{"formula": "rutile SnO₂ (1 0 0)", "xc": "the study of adsorption in HSE06 (starting from r2SCAN+rVV10's structures)", "CO adsorption energy (HSE06) [eV]": -0.33}